Calculated properties

YbGa₂Al₂ (I4/mmm) by r2SCAN → formation enthalpy -0.44 eV per atom
MgZrPd₂(110) (Fm3̄m), thickness t = 11.4 Å by PBEsol → density of states within about 0.2 eV of the Fermi energy 0.730 states/eV per atom
Li₂ThTl₂S₄ (C2/m), neutral lithium antisite on the thorium site, supercell size: 36 atoms by r2SCAN (remark: doubtful: the moment doesn't fit the electron count, so bands are partly filled on this k-mesh) → total spin magnetic moment of the cell 0.778 μ_B, largest local magnetic moment (spin contribution) 0.079 μ_B
ordered LaP₀.₅As₀.₅(112̄0) (R3̄m), thickness t = 6.4 Å by vdW-DF-C09 → density of states within about 0.2 eV of the Fermi energy 0.599 states/eV per atom